Relaxed structures from a DFT study of interstitial H near the interface of HfO2/SiO2 on Si(110)

They can include metastable forms and reference structures, such as a clean host or a free molecule. Learned potentials proposed many of the starting structures, and made any amorphous part.

A periodic cell (H5Hf34O130Si122, charge -1), relaxed in r2SCAN:
291
Lattice="10.8885 0 0 0 11.549 0 -0.6497 0.8591 35.8661" pbc="T T T"
Si 2.415 5.848 0.167
Si 6.769 3.952 0.336
Si 8.031 5.989 0.271
Si 1.192 7.904 0.316
Si 6.724 7.966 0.256
Si 2.556 9.86 0.252
Si 7.921 10.027 0.333
Si 6.511 0.366 0.514
Si 8.113 2.042 0.511
Si 2.6 2.128 0.464
Si 1.12 3.934 0.525
Si 1.24 0.222 0.556
Si 3.941 5.955 2.076
Si 5.319 7.902 2.181
Si 3.901 9.796 2.222
Si 5.37 4.06 2.264
Si 9.347 5.97 2.267
Si 10.737 7.906 2.279
Si 9.342 9.844 2.265
Si 5.199 0.2 2.394
Si 10.776 0.164 2.449
Si 9.444 2.092 2.413
Si 3.945 2.173 2.37
Si 10.708 4.046 2.433
Si 2.605 5.975 4.11
Si 6.654 0.178 4.242
Si 6.673 4.065 4.225
Si 8.023 5.989 4.209
Si 1.208 7.883 4.203
Si 6.631 7.887 4.162
Si 2.582 9.79 4.198
Si 8.01 9.8 4.211
Si 1.26 0.182 4.305
Si 8.001 2.112 4.262
Si 2.563 2.15 4.27
Si 1.219 4.077 4.297
Si 5.291 0.193 6.149
Si 5.296 4.05 6.133
Si 3.926 5.968 6.094
Si 9.379 5.986 6.139
Si 5.288 7.882 6.096
Si 10.765 7.888 6.147
Si 3.946 9.806 6.132
Si 9.384 9.801 6.142
Si 10.745 0.188 6.173
Si 3.937 2.126 6.176
Si 9.387 2.126 6.184
Si 10.744 4.067 6.217
Si 8.01 5.98 8.045
Si 6.614 7.872 8.031
Si 1.24 0.199 8.057
Si 2.592 2.132 8.119
Si 8.014 2.12 8.11
Si 1.224 4.049 8.145
Si 6.664 4.052 8.051
Si 2.588 5.96 8.067
Si 1.24 7.9 8.072
Si 2.592 9.823 8.075
Si 7.991 9.781 8.055
Si 6.665 11.727 8.055
Si 9.429 5.962 9.917
Si 10.69 11.705 9.883
Si 3.984 2.108 10.023
Si 9.417 2.11 10.022
Si 5.346 4.016 9.994
Si 3.918 5.905 10.044
Si -0.144 7.897 9.973
Si 5.245 7.867 9.958
Si 3.926 9.824 10.041
Si 9.348 9.794 9.976
Si 5.325 11.729 9.973
Si -0.127 4.037 10.083
H 1.358 2.309 10.225
Si 2.213 2.2 11.653
Si 6.853 4.018 11.822
Si 8.091 5.989 11.809
Si 6.697 7.864 11.791
Si 1.104 11.689 11.77
Si 1.246 7.862 11.876
Si 8.031 9.808 11.946
Si 6.678 11.758 11.881
Si 8.11 2.054 11.984
Si 2.526 5.93 12.007
Si 2.516 9.833 11.978
Si 0.976 4.115 12.2
Si 3.685 2.349 13.506
Si 5.318 4.051 13.505
Si 5.099 0.48 13.574
Si 5.362 7.999 13.682
Si 4.102 9.938 13.741
Si -0.141 11.7 13.711
Si 4.062 5.992 13.804
Si 9.256 6.021 13.835
Si -0.074 7.79 13.789
Si 9.482 9.688 13.85
Si 9.227 1.909 14.115
Si 10.42 4.024 14.182
O 1.228 11.832 14.691
H 5.772 0.766 14.852
H 8.244 6.28 14.9
O 6.332 8.318 14.98
O 3.213 2.77 15.095
O 5.584 3.889 15.181
O 0.844 7.822 15.199
O 3.492 5.463 15.301
O 8.741 9.328 15.299
O 8.233 1.483 15.405
O 3.853 9.746 15.381
O 0.258 4.234 15.689
Si 4.059 3.991 15.813
Si 7.254 9.232 15.924
O 6.817 10.793 16.094
Si 1.232 11.538 16.262
O 0.407 10.156 16.451
Si 7.589 0.586 16.606
Si 0.925 8.627 16.584
Si 3.439 9.934 16.903
O 0.471 1.163 17.013
O 2.672 11.365 16.971
Si -0.13 4.51 17.213
O 2.422 8.692 17.206
O 4.008 3.885 17.418
O 9.408 5.405 17.367
O 7.172 8.514 17.363
O 6.511 1.414 17.524
O 8.752 11.643 17.642
O -0.035 7.995 17.699
O 1.065 5.251 18.029
O 10.398 3.184 18.069
O 4.527 9.945 18.112
Si 0.453 1.934 18.404
O 7.046 5.888 18.647
Si 8.638 5.768 18.714
O 1.916 2.314 19.014
Si 6.5 1.802 19.102
O 8.973 7.342 19.175
Hf 6.841 7.944 19.174
Si 10.479 8.005 19.245
O 7.299 3.164 19.345
Hf 3.633 3.713 19.328
Hf 9.106 11.138 19.488
O -0.128 1.016 19.648
Si 1.247 5.552 19.63
O 4.99 2.06 19.746
O 4.759 7.91 19.662
Si 4.214 9.489 19.654
O 2.835 5.591 19.866
O 7.701 9.624 19.899
O 7.243 0.615 19.976
O 0.573 6.987 20.024
O 10.371 9.449 19.974
O 8.99 4.996 20.098
O 2.715 9.801 20.125
O 0.577 4.371 20.505
O 5.013 4.773 20.488
Hf 6.988 4.554 20.722
O 5.209 10.123 20.761
O 6.681 6.718 21.018
Hf 1.599 1.475 21.067
O 2.984 2.965 21.136
Hf 4.468 6.631 21.396
O 9.023 11.296 21.538
Hf 6.9 10.765 21.606
O 3.165 12.035 21.78
Hf 10.083 4.673 21.933
Hf 4.579 2.11 21.966
O 3.073 7.964 22.016
O 0.713 11.206 21.991
O 6.379 3.063 22.059
O 9.527 7.443 22.093
Hf 2.475 10.001 22.131
Hf 9.977 9.433 22.228
O 8.058 5.025 22.539
O 7.784 9.214 22.612
O 5.646 12.016 22.625
O 9.436 2.88 22.685
O 1.005 2.169 22.827
O 3.389 5.575 22.796
Hf 7.713 7.127 22.812
O 0.931 8.785 22.942
O 0.505 5.556 23.01
O 5.587 7.406 23.103
Hf 10.128 0.881 23.221
Hf 1.773 6.987 23.452
O 3.747 2.889 23.723
Hf 7.57 2.918 23.744
O 3.769 10.026 23.753
O 8.222 0.979 23.888
O 9.787 10.496 23.893
O 5.969 4.687 24.446
Hf 4.003 4.83 24.528
Hf 4.862 8.498 24.613
O 6.271 10.134 24.623
Hf 4.956 11.687 24.569
Hf 1.894 2.297 24.737
O 6.041 1.881 24.794
O 8.325 6.732 24.754
O 3.316 7.13 24.837
O 0.175 1.151 25.007
O 3.115 0.771 25.255
O 2.067 4.279 25.267
O 0.674 6.818 25.367
Hf 8.265 10.549 25.394
O 7.951 3.526 25.645
Hf 7.14 5.453 26.012
O 5.855 7.09 25.996
O 9.698 9.224 25.999
Hf 9.784 7.345 26.122
O 8.861 12.035 26.48
O 3.883 5.416 26.644
O 4.495 9.242 26.599
O 5.253 11.812 26.633
Hf 6.44 2.348 26.737
Hf 1.739 5.678 26.798
O 1.587 2.053 26.884
Hf -0.119 12.072 27.044
O 7.358 9.839 27.061
O 4.392 2.57 27.178
O 8.566 6.145 27.333
Hf 3.244 0.8 27.409
O 6.224 4.279 27.404
O 1.729 10.842 27.372
Hf 4.449 7.342 27.456
O 0.131 4.672 27.562
O 2.435 7.548 27.606
Hf 5.717 10.209 27.915
O -0.14 7.423 27.989
Hf 1.11 9.044 28.261
Hf 4.387 4.182 28.416
O 6.803 1.646 28.518
O -0.444 1.759 28.481
O 2.447 4.558 28.472
O -0.516 10.454 28.46
Hf 1.027 3.045 28.702
O 5.351 8.502 28.934
Hf 9.762 5.678 28.978
O 4.891 6.061 29.024
O 4.287 11.442 29.014
O 2.625 1.837 29.261
O 8.021 11.291 29.646
O 8.246 4.623 29.726
Si 9.488 10.633 29.818
Si 7.3 1.16 29.964
O 0.186 4.347 30.125
O 1.726 8.975 30.071
O 4.683 3.296 30.303
O 9.185 9.159 30.305
Hf 4.098 1.144 30.593
O 8.337 2.191 30.622
O 9.74 6.739 30.649
Hf 5.35 7.214 30.634
O 6.024 0.912 30.917
O -0.49 11.468 30.854
O 7.217 7.526 31.043
Si 8.168 3.741 31.071
Si 8.778 7.898 31.204
O 3.985 8.402 31.361
Si 2.389 8.48 31.484
O 0.421 2.303 31.602
Si 0.051 3.89 31.695
Si 5.185 4.039 31.71
O 4.819 5.587 31.704
O 6.784 3.898 31.879
O 1.802 7.021 31.874
Si -0.23 0.887 32.107
O 9.39 4.076 32.107
O 3.286 11.753 32.106
O 1.111 4.644 32.649
O 8.999 8.35 32.741
O 1.984 9.491 32.665
O 4.419 3.081 32.797
O 9.281 1.112 32.914
Si 2.273 11.011 33.132
O 0.855 11.773 33.083
Si 1.294 6.188 33.157
O -0.179 6.623 33.623
Si 9.592 7.683 34.071
Si 4.362 3.042 34.435
O 2.28 6.41 34.443
Si 8.976 1.15 34.497
O 2.75 10.941 34.687
O 8.154 2.491 34.907
O 2.818 3.053 34.91
O 5.129 4.395 34.922
O 8.433 6.885 34.864
H 5.173 8.799 34.929
O 8.202 11.325 34.89
O 5.05 1.675 34.981
O -0.609 8.832 34.979
O -0.485 1.261 35.207
H -0.466 4.62 35.243

A periodic cell (H5Hf34O130Si122, charge -1), relaxed in r2SCAN:
291
Lattice="10.8885 0 0 0 11.549 0 -0.6497 0.8591 35.8661" pbc="T T T"
Si 2.395 5.85 0.171
Si 2.54 9.862 0.249
Si 6.751 3.954 0.334
Si 8.014 5.992 0.266
Si 1.174 7.907 0.318
Si 6.706 7.969 0.255
Si 7.901 10.03 0.337
Si 6.491 0.368 0.52
Si 8.094 2.043 0.512
Si 2.582 2.129 0.457
Si 1.102 3.935 0.528
Si 1.222 0.224 0.552
Si 3.921 5.958 2.078
Si 5.299 7.904 2.178
Si 3.882 9.799 2.217
Si 5.348 4.061 2.262
Si 9.33 5.971 2.263
Si 10.716 7.911 2.281
Si 9.32 9.848 2.27
Si 5.182 0.201 2.404
Si 10.757 0.167 2.443
Si 9.423 2.093 2.416
Si 3.927 2.171 2.362
Si 10.689 4.047 2.438
Si 2.584 5.98 4.113
Si 6.652 4.064 4.221
Si 7.997 5.989 4.199
Si 1.183 7.889 4.209
Si 6.612 7.89 4.156
Si 2.565 9.792 4.193
Si 7.987 9.807 4.216
Si 1.238 0.181 4.3
Si 6.624 0.18 4.266
Si 2.542 2.15 4.26
Si 7.977 2.109 4.264
Si 1.201 4.079 4.302
Si 3.937 2.121 6.147
Si 5.281 4.055 6.135
Si 3.914 5.976 6.092
Si 9.352 5.981 6.127
Si 5.278 7.89 6.095
Si 10.723 7.89 6.147
Si 3.938 9.817 6.116
Si 5.298 0.193 6.204
Si 10.713 0.189 6.162
Si 9.349 2.12 6.194
Si 10.709 4.059 6.213
Si 9.34 9.81 6.161
Si 7.987 5.979 8.036
Si 6.622 7.892 8.021
Si 2.574 9.803 8.038
Si 1.23 11.739 8.026
Si 2.569 2.139 8.055
Si 7.966 2.088 8.116
Si 6.644 4.041 8.059
Si 1.204 4.054 8.129
Si 2.578 5.964 8.065
Si 1.214 7.893 8.054
Si 7.941 9.845 8.077
Si 6.532 0.199 8.219
Si 9.41 5.996 9.906
Si 5.251 7.875 9.934
Si 10.702 11.729 9.871
Si 9.409 2.127 10.001
Si 3.861 2.184 10.012
Si 5.309 4.032 9.997
Si 3.921 5.929 10.034
Si -0.14 7.917 9.975
Si 3.875 9.77 10.005
Si 9.353 9.817 9.968
Si -0.162 4.076 10.066
Si 5.086 11.75 10.305
Si 1.146 11.739 11.743
H 4.147 11.732 11.708
Si 6.851 4.018 11.814
Si 8.081 5.999 11.801
Si 6.709 7.892 11.767
Si 2.364 2.192 11.854
Si 1.241 7.877 11.887
Si 8.152 2.075 11.991
Si 2.54 5.949 11.987
Si 2.534 9.846 11.968
Si 8.068 9.825 11.954
Si 6.736 11.782 11.969
Si 1.022 4.081 12.133
Si 5.361 4.105 13.535
Si 3.814 2.353 13.621
Si 5.145 0.463 13.673
Si 5.386 8.026 13.659
Si -0.113 11.709 13.693
Si 4.073 6.027 13.792
Si 9.268 5.997 13.816
Si -0.064 7.762 13.799
Si 9.52 9.676 13.848
Si 4.098 9.945 13.759
Si 9.252 1.906 14.118
Si 10.449 4.004 14.158
O 1.251 11.855 14.676
H 8.271 6.215 14.905
O 6.376 8.322 14.946
H 5.746 0.768 14.993
O 3.261 2.823 15.152
O 5.627 3.975 15.216
O 0.854 7.776 15.21
O 3.511 5.519 15.302
O 8.777 9.339 15.3
O 8.252 1.478 15.4
O 3.856 9.642 15.39
O 0.28 4.256 15.665
Si 4.098 4.068 15.844
Si 7.287 9.219 15.918
O 6.846 10.771 16.117
Si 1.263 11.524 16.24
O 0.439 10.14 16.397
Si 7.598 0.584 16.603
Si 0.93 8.608 16.58
Si 3.448 9.892 16.905
O 2.708 11.339 16.935
O 0.505 1.131 17.02
Si -0.109 4.513 17.195
O 2.412 8.673 17.238
O 7.195 8.476 17.345
O 4.043 3.962 17.445
O 9.425 5.399 17.367
O 6.521 1.414 17.522
O 8.767 11.659 17.643
O -0.06 8.015 17.69
O 10.428 3.176 18.035
O 1.081 5.256 18.018
O 4.536 9.918 18.113
Si 0.476 1.927 18.396
O 7.056 5.875 18.648
Si 8.648 5.758 18.713
O 1.935 2.313 19.011
Si 6.506 1.801 19.099
O 8.976 7.333 19.182
Hf 6.849 7.936 19.165
Si 10.477 8.008 19.241
O 7.308 3.161 19.346
Hf 3.642 3.721 19.341
Hf 9.111 11.143 19.487
O -0.116 1.022 19.646
Si 1.256 5.557 19.621
O 4.996 2.062 19.746
O 4.768 7.9 19.669
Si 4.219 9.477 19.658
O 2.841 5.595 19.872
O 7.701 9.625 19.881
O 7.246 0.613 19.974
O 0.582 6.993 20.009
O 10.371 9.45 19.973
O 9.001 4.985 20.097
O 2.72 9.795 20.125
O 0.584 4.373 20.492
O 5.02 4.772 20.504
Hf 6.997 4.551 20.723
O 5.21 10.117 20.765
O 6.694 6.715 21.016
Hf 1.607 1.475 21.067
O 2.989 2.965 21.145
Hf 4.479 6.631 21.405
O 9.027 11.297 21.535
Hf 6.903 10.762 21.6
O 3.173 12.034 21.78
Hf 10.094 4.663 21.928
Hf 4.587 2.108 21.969
O 3.083 7.964 22.021
O 0.719 11.205 21.991
O 6.388 3.059 22.06
O 9.54 7.445 22.093
Hf 2.483 10 22.132
Hf 9.985 9.434 22.226
O 8.071 5.023 22.537
O 7.789 9.211 22.6
O 5.654 12.013 22.625
O 9.442 2.873 22.682
O 1.009 2.168 22.827
O 3.393 5.575 22.802
Hf 7.725 7.126 22.808
O 0.939 8.785 22.942
O 0.513 5.553 23.004
O 5.597 7.403 23.104
Hf 10.133 0.878 23.221
Hf 1.779 6.985 23.452
O 3.753 2.886 23.726
Hf 7.577 2.914 23.745
O 3.778 10.026 23.753
O 8.23 0.978 23.894
O 9.789 10.492 23.891
O 5.973 4.686 24.444
Hf 4.007 4.826 24.53
Hf 4.869 8.496 24.614
O 6.279 10.132 24.623
Hf 4.963 11.683 24.571
Hf 1.899 2.293 24.739
O 6.046 1.88 24.793
O 8.328 6.735 24.753
O 3.32 7.133 24.839
O 0.18 1.146 25.007
O 3.121 0.768 25.256
O 2.069 4.276 25.267
O 0.675 6.814 25.365
Hf 8.271 10.548 25.397
O 7.955 3.525 25.645
Hf 7.143 5.453 26.01
O 5.858 7.089 25.997
O 9.708 9.226 26.003
Hf 9.788 7.346 26.121
O 8.863 12.035 26.484
O 3.883 5.416 26.644
O 4.501 9.243 26.598
O 5.262 11.812 26.634
Hf 6.441 2.348 26.736
Hf 1.739 5.677 26.799
O 1.589 2.05 26.884
Hf -0.115 12.07 27.045
O 7.363 9.832 27.061
O 4.392 2.57 27.176
O 8.568 6.144 27.331
Hf 3.248 0.798 27.409
O 6.223 4.28 27.4
O 1.731 10.84 27.374
Hf 4.45 7.343 27.455
O 0.132 4.669 27.562
O 2.436 7.548 27.605
Hf 5.723 10.207 27.917
O -0.137 7.418 27.988
Hf 1.109 9.043 28.261
Hf 4.388 4.181 28.415
O 6.799 1.654 28.521
O -0.442 1.758 28.482
O 2.448 4.557 28.472
O 10.371 10.453 28.462
Hf 1.027 3.044 28.702
O 5.351 8.502 28.935
Hf 9.761 5.675 28.977
O 4.89 6.06 29.023
O 4.289 11.441 29.014
O 2.624 1.834 29.261
O 8.013 11.292 29.638
O 8.244 4.622 29.725
Si 9.48 10.631 29.814
Si 7.295 1.161 29.965
O 0.184 4.343 30.127
O 1.72 8.971 30.071
O 4.679 3.294 30.302
O 9.17 9.157 30.296
Hf 4.095 1.142 30.595
O 8.334 2.19 30.623
O 9.736 6.74 30.646
Hf 5.344 7.211 30.635
O 6.021 0.912 30.919
O -0.505 11.467 30.855
O 7.212 7.519 31.045
Si 8.163 3.74 31.07
Si 8.771 7.897 31.201
O 3.978 8.398 31.361
Si 2.382 8.477 31.485
O 0.41 2.3 31.609
Si 0.044 3.887 31.698
Si 5.179 4.037 31.71
O 4.811 5.585 31.704
O 6.778 3.897 31.878
O 1.793 7.02 31.878
Si -0.245 0.884 32.109
O 9.383 4.078 32.107
O 3.273 11.754 32.105
O 1.102 4.644 32.653
O 8.995 8.353 32.736
O 1.977 9.489 32.665
O 4.411 3.078 32.795
O 9.264 1.109 32.915
Si 2.261 11.011 33.13
O 0.84 11.767 33.083
Si 1.281 6.188 33.161
O -0.193 6.622 33.625
Si 9.578 7.684 34.069
Si 4.346 3.043 34.434
O 2.264 6.411 34.449
Si 8.958 1.151 34.497
O 2.737 10.942 34.686
O 8.135 2.491 34.908
O 2.799 3.056 34.902
O 5.111 4.397 34.92
O 8.414 6.889 34.857
H 5.156 8.802 34.925
O 8.184 11.326 34.895
O 5.03 1.676 34.986
O -0.625 8.832 34.979
O -0.501 1.264 35.202
H -0.489 4.624 35.25

A periodic cell (H5Hf34O130Si122, charge +1), relaxed in HSE06:
291
Lattice="10.8885 0 0 0 11.549 0 -0.6497 0.8591 35.8661" pbc="T T T"
Si 2.397 5.846 0.167
Si 2.549 9.852 0.239
Si 6.766 3.952 0.346
Si 8.02 5.989 0.277
Si 1.177 7.902 0.316
Si 6.71 7.962 0.253
Si 7.897 10.027 0.325
Si 6.499 0.372 0.513
Si 8.107 2.038 0.511
Si 2.585 2.126 0.454
Si 1.11 3.933 0.536
Si 1.236 0.212 0.555
Si 3.926 5.952 2.073
Si 5.305 7.894 2.173
Si 3.891 9.787 2.212
Si 5.353 4.058 2.263
Si 9.34 5.971 2.267
Si 10.723 7.907 2.277
Si 9.329 9.842 2.253
Si 5.179 0.194 2.389
Si 10.768 0.157 2.445
Si 9.443 2.087 2.411
Si 3.935 2.168 2.358
Si 10.694 4.046 2.441
Si 2.592 5.976 4.098
Si 6.618 7.88 4.148
Si 6.643 0.172 4.221
Si 2.536 2.147 4.235
Si 7.985 2.107 4.244
Si 6.664 4.062 4.207
Si 8.009 5.986 4.196
Si 1.195 7.881 4.193
Si 2.571 9.782 4.182
Si 7.993 9.794 4.191
Si 1.25 0.17 4.294
Si 1.209 4.08 4.296
Si 5.278 0.181 6.121
Si 10.718 0.177 6.141
Si 3.944 2.124 6.105
Si 5.286 4.058 6.107
Si 3.911 5.97 6.077
Si 9.369 5.983 6.117
Si 5.28 7.878 6.081
Si 10.749 7.883 6.128
Si 3.934 9.797 6.109
Si 9.362 9.791 6.119
Si 9.37 2.116 6.159
Si 10.721 4.056 6.206
Si 2.539 2.118 7.991
Si 6.67 4.058 8.005
Si 2.576 5.957 8.048
Si 8.005 5.991 8.018
Si 1.219 7.889 8.049
Si 6.6 7.876 8.017
Si 2.581 9.801 8.044
Si 7.985 9.782 8.04
Si 1.218 11.713 8.013
Si 6.654 11.73 8.018
Si 8.005 2.12 8.084
Si 1.203 4.052 8.132
Si 4.114 2.109 9.712
Si 10.678 11.726 9.842
Si 9.405 5.99 9.897
Si 5.237 7.865 9.945
Si 5.319 11.663 9.948
Si 9.387 2.116 10.005
Si 5.364 4.075 9.954
Si 3.889 5.917 10.022
Si -0.143 7.909 9.958
Si 3.884 9.796 10.018
Si 9.341 9.804 9.963
Si -0.178 4.059 10.057
H 3.163 2.366 10.996
Si 6.847 4.009 11.793
Si 8.076 5.99 11.789
Si 6.689 7.867 11.769
Si 1.053 11.658 11.755
Si 6.668 11.756 11.847
Si 1.22 7.85 11.875
Si 8.027 9.807 11.931
Si 8.096 2.047 11.973
Si 2.53 5.925 11.998
Si 2.514 9.817 11.972
Si 2.099 2.145 12.185
Si 0.912 4.136 12.169
Si 5.351 4.106 13.51
Si 5.136 0.405 13.584
Si 3.838 2.327 13.673
Si 5.379 7.995 13.674
Si 4.083 9.898 13.749
Si -0.184 11.705 13.72
Si 4.057 6.002 13.809
Si 9.216 6.025 13.822
Si -0.097 7.776 13.792
Si 9.463 9.677 13.851
Si 9.176 1.9 14.122
Si 10.348 4.019 14.188
O 1.199 11.898 14.653
H 5.879 0.677 14.815
H 8.205 6.274 14.884
O 6.342 8.337 14.949
O 3.345 2.762 15.202
O 5.655 3.964 15.165
O 0.816 7.781 15.183
O 3.523 5.461 15.296
O 8.724 9.32 15.277
O 8.204 1.474 15.395
O 3.845 9.678 15.364
O 0.207 4.233 15.654
Si 4.157 4.042 15.878
Si 7.247 9.229 15.945
O 6.829 10.794 16.098
Si 1.242 11.539 16.225
O 0.428 10.147 16.314
Si 7.6 0.579 16.642
Si 0.901 8.62 16.558
Si 3.426 9.899 16.893
O 2.692 11.345 16.885
O 0.502 1.137 17.016
Si -0.157 4.501 17.203
O 2.391 8.677 17.177
O 9.374 5.377 17.35
O 7.157 8.493 17.353
O 6.523 1.415 17.533
O 4.121 3.951 17.457
O 8.785 11.644 17.627
O -0.085 8.054 17.669
O 10.41 3.155 18.022
O 1.036 5.262 17.98
O 4.5 9.918 18.094
Si 0.481 1.929 18.403
O 7.037 5.901 18.638
Si 8.623 5.761 18.709
O 1.936 2.322 18.998
Si 6.512 1.812 19.117
O 8.974 7.335 19.154
Hf 6.846 7.945 19.201
Si 10.468 8.013 19.231
O 7.296 3.182 19.334
Hf 3.656 3.728 19.367
Hf 9.119 11.14 19.498
O -0.103 1.015 19.636
Si 1.237 5.549 19.588
O 4.769 7.919 19.672
Si 4.224 9.494 19.661
O 5.008 2.061 19.759
O 2.82 5.572 19.811
O 7.724 9.635 19.873
O 7.271 0.627 19.968
O 0.585 6.996 19.963
O 10.376 9.45 19.962
O 8.983 4.992 20.084
O 2.739 9.819 20.141
O 0.559 4.382 20.463
O 5.011 4.796 20.52
Hf 6.988 4.559 20.73
O 5.253 10.14 20.718
O 6.702 6.734 21.012
Hf 1.614 1.46 21.076
O 2.999 2.951 21.133
Hf 4.492 6.66 21.44
O 9.037 11.296 21.528
Hf 6.92 10.777 21.609
O 3.174 12.036 21.809
Hf 10.092 4.668 21.926
Hf 4.59 2.108 21.993
O 3.092 7.98 22.03
O 0.721 11.205 21.989
O 6.391 3.067 22.061
O 9.547 7.459 22.098
Hf 9.997 9.444 22.237
Hf 2.486 10.004 22.157
O 8.074 5.04 22.516
O 7.793 9.217 22.589
O 5.657 12.011 22.631
O 9.447 2.892 22.704
O 1.013 2.164 22.819
O 3.397 5.588 22.795
Hf 7.74 7.132 22.817
O 0.949 8.789 22.949
O 0.519 5.557 22.982
O 5.611 7.402 23.106
Hf 10.137 0.889 23.245
Hf 1.779 6.982 23.459
O 3.757 2.902 23.722
Hf 7.574 2.909 23.757
O 3.786 10.021 23.769
O 8.229 0.984 23.876
O 9.791 10.501 23.893
O 5.979 4.687 24.454
Hf 4.014 4.85 24.537
Hf 4.882 8.493 24.632
O 6.284 10.123 24.633
Hf 4.968 11.677 24.584
Hf 1.912 2.304 24.739
O 6.052 1.871 24.807
O 8.334 6.719 24.753
O 3.337 7.112 24.834
O 0.199 1.161 25.009
O 3.132 0.784 25.256
O 2.091 4.284 25.27
O 0.692 6.804 25.36
Hf 8.276 10.531 25.42
O 7.95 3.519 25.652
Hf 7.148 5.444 26.019
O 5.864 7.085 26.003
O 9.688 9.195 25.992
Hf 9.801 7.322 26.119
O 8.902 12.021 26.47
O 4.506 9.229 26.598
O 5.248 11.804 26.639
O 3.897 5.415 26.657
Hf 6.445 2.344 26.751
Hf 1.755 5.68 26.809
O 1.605 2.056 26.884
O 7.363 9.86 27.09
Hf -0.093 12.075 27.051
O 4.413 2.563 27.211
O 8.586 6.133 27.329
Hf 3.251 0.804 27.412
O 6.234 4.273 27.414
O 1.738 10.838 27.375
Hf 4.459 7.338 27.466
O 0.147 4.678 27.575
O 2.447 7.545 27.608
Hf 5.711 10.21 27.922
O -0.121 7.417 27.982
Hf 1.123 9.043 28.271
Hf 4.401 4.19 28.427
O 6.839 1.613 28.512
O -0.417 1.761 28.483
O 2.461 4.561 28.476
O -0.49 10.459 28.484
Hf 1.042 3.052 28.698
O 5.337 8.508 28.943
Hf 9.772 5.677 28.982
O 4.905 6.066 29.036
O 4.287 11.439 29.016
O 2.637 1.839 29.265
O 8.259 4.628 29.737
O 8.065 11.295 29.694
Si 9.533 10.651 29.849
Si 7.321 1.155 29.971
O 0.195 4.34 30.138
O 1.754 8.963 30.075
O 4.688 3.298 30.321
O 9.256 9.185 30.369
Hf 4.109 1.142 30.586
O 8.338 2.199 30.637
O 9.734 6.746 30.648
Hf 5.363 7.23 30.638
O 6.032 0.91 30.904
O -0.437 11.493 30.873
O 7.227 7.578 31.028
Si 8.175 3.747 31.076
Si 8.789 7.911 31.209
O 3.996 8.396 31.394
Si 2.404 8.491 31.494
O 0.436 2.321 31.658
Si 0.054 3.9 31.706
Si 5.2 4.052 31.713
O 4.844 5.598 31.711
O 6.794 3.904 31.889
O 1.798 7.048 31.912
Si -0.205 0.9 32.132
O 9.394 4.084 32.116
O 3.301 11.782 32.129
O 1.104 4.665 32.666
O 1.996 9.517 32.661
O 4.432 3.112 32.818
O 8.986 8.317 32.765
O 9.294 1.101 32.931
Si 2.289 11.029 33.133
O 0.872 11.793 33.126
Si 1.296 6.199 33.175
O -0.162 6.628 33.691
Si 9.583 7.672 34.089
Si 4.357 3.061 34.439
Si 8.961 1.139 34.497
O 2.283 6.405 34.471
O 2.757 10.927 34.699
O 8.147 2.481 34.923
O 2.816 3.066 34.925
O 8.431 6.873 34.894
H 5.154 8.791 34.934
O 8.169 11.323 34.891
O 5.035 1.695 35.003
O 5.114 4.407 34.958
O 10.246 8.828 35.012
O -0.523 1.234 35.251
H -0.495 4.617 35.276
